Simulation summary

formula & case & functional & remark & result \\
\hline
amorphous HfO2 with 6.7 OH groups/nm² & S atom (bonded to O of the surface) of adsorbed atomic S, θ = 0.84 nm⁻² & PBEsol ΔSCF on r²SCAN+rVV10 geometries & its lab check passed, but had no case like this; one small patch, and a learned potential made the glass; a bond of the surface opens & core-level S 2p3/2 binding energy (from the vacuum level of the adsorbate-free surface, calibrated to one measured line) 167.31 eV \\
bare Si0.5Ge0.5(100) in the p(2×2) buckled-dimer reconstruction & S atom (bonded to 2 H, and to Si of the surface) of intact adsorbed H2S, θ = 0.82 nm⁻² & PBEsol ΔSCF on r²SCAN+rVV10 geometries & its lab check passed, but had no case like this; one random arrangement of the alloy; at best metastable, as a reacted form is lower & core-level S 2p3/2 binding energy (from the vacuum level of the adsorbate-free surface, calibrated to one measured line) 169.14 eV \\
zinc-blende ZnS(110) with mixed molecular and dissociated H2S, one per top Zn, one third as SH and H & surface S atom (bonded to H and Zn, and to Mo of the adsorbate; accepting an H bond from S, donating an H bond to S; 0.1 Å below the adsorbate-free surface's top heavy atom) beside intact adsorbed MoO2Cl2, θ = 0.82 nm⁻² & HSE06 ΔSCF on r²SCAN+rVV10 geometries & its lab check passed, but had no case like this; the surface is metastable, as it has a lower form & core-level S 2p3/2 binding energy (from the vacuum level of the adsorbate-free surface, calibrated to one measured line) 167.30 eV; core-level S 2p3/2 binding-energy shift (relative to the substrate's own line) 0.93 eV \\
W(110) (clean surface) & S atom (bonded to 4 W of the surface) of reacted SF4 (split into S (on W) and 4 × F (on W)), θ = 0.88 nm⁻² & PBEsol ΔSCF on r²SCAN+rVV10 geometries & its lab check passed, but had no case like this; other products may be lower & core-level S 2p3/2 binding energy (from the Fermi level, calibrated to one measured line) 162.06 eV \\
Ge(100)-(2×1), with one SH and one H on each dimer, and every SH on the same side of the row & surface S atom (bonded to H and Ge, and to In of the adsorbate; 0.2 Å below the adsorbate-free surface's top heavy atom) beside the adsorbed product of the step S-H* + InMe3 → S-InMe2* + CH4, coverage 0.78 per nm² & r²SCAN ΔSCF on r²SCAN+rVV10 geometries & its lab check passed, but had no case like this; the product may have lower forms & core-level S 2p3/2 binding energy (from the vacuum level of the adsorbate-free surface, calibrated to one measured line) 167.85 eV \\
a-Al2O3/a-InGaZnO4 stack & added S atom (bonded to 2 Al at 2.21 to 2.43 Å and 2 In at 2.46 to 2.47 Å; 0.3 Å into the amorphous Al2O3 from the interface) at an O vacancy with added S (charge 0; 0.3 Å into the amorphous Al2O3 from the interface) in a stack & r²SCAN ΔSCF on HSE06 geometries & atoms' shifts narrowly missed their lab check; one small model of the interface; includes a wider rearrangement of the stack & core-level S 2p3/2 binding energy (on a scale that puts the mean O 1s line of the amorphous Al2O3 at 531 eV, calibrated to one measured line of each element) 161.88 eV \\